At the r2SCAN+rVV10 level, Cs2ThBr8 in C2/m shows a VBM-referenced center of mass of the occupied Br 4p partial DOS of -1.48 eV.

According to DFT (r2SCAN), La2NiAl6Si4 in R-3m has an unscreened free-carrier plasma energy ħω_p of 3.37 eV, a minimum unscreened plasma energy over polarizations of 2.03 eV, a lowest plasmon energy of 14.74 eV, a solar absorptance of an opaque sample of 50 %, a T_lum (film thickness 10 nm) of 26 % and a spectral width of the hyperbolic regime of 0.00 eV.